compound; system; functional; remark; result
a-GaZnO (Ga:Zn = 5:1); Ga atom (bonded to 4 O at 1.83 to 1.85 Å) (the higher in coupling of 2 such), pristine structure from quench run 6; LAK on r2SCAN geometries; "such values missed their lab check; a learned potential made the glass; the sign means little, as η is near 1"; NQCC C_Q for Ga-71 -14.8 MHz
amorphous Ga-Zn oxide (Ga:Zn = 1:1); "Ga atom (bonded to 4 O; 3.03 Å from the defect) at interstitial H (charge -1; as a hydroxyl; nearest metals Zn at 2.2 Å, Ga at 2.5 Å, Zn at 2.5 Å, Zn at 2.7 Å and Ga at 3.0 Å)"; HSE06 on r2SCAN geometries; "such values missed their lab check; a learned potential made the glass; metals trap two of the electrons; the sign means little, as η is near 1"; NQCC C_Q for Ga-71 15.2 MHz
amorphous Ga2O3; "Ga atom (bonded to 4 O; 2.66 Å from the defect) at interstitial H (charge -1; as a hydroxyl; nearest metals Ga at 2.4 Å, Ga at 2.5 Å, Ga at 2.7 Å, Ga at 2.7 Å and Ga at 2.8 Å)"; DFT (r2SCAN); "such values missed their lab check; a learned potential made the glass; metals trap two of the electrons"; "NQCC C_Q for Ga-71 -14.6 MHz; η (EFG) 0.71"
amorphous In-Ga oxide (In:Ga = 1:5); "Ga atom (bonded to 4 O; 3.52 Å from the defect) at an O vacancy holding one H (charge -1; as H on metal; the missing O was bonded to 1 In and 2 Ga; nearest metals In at 1.9 Å, Ga at 2.0 Å, Ga at 2.8 Å, Ga at 3.5 Å and Ga at 3.6 Å)"; DFT (r2SCAN); "such values missed their lab check; a learned potential made the glass; it may ionize in a larger cell; metals trap two of the electrons, and in HSE06 such forms are almost never as stable as charge +1"; "NQCC C_Q for Ga-71 16.1 MHz; η (EFG) 0.80"